Computed values

AlN, pair made of a germanium dopant on an aluminum site and a sulfur dopant on a nitrogen site, charge -1, spin 1/2, about Cs symmetry, nucleus: Al with 4 N at 1.89 to 1.92 Å and 1 Ge at 2.58 Å, 2.58 Å from the atom with the most spin, mean of 2 alike | PBEsol on HSE06 geometries (remark: the isotropic part lacks core polarization) | ²⁷Al Fermi contact coupling A_iso: 11.0 MHz | b(²⁷Al) = (A∥ − A_iso)/2: 5.48 MHz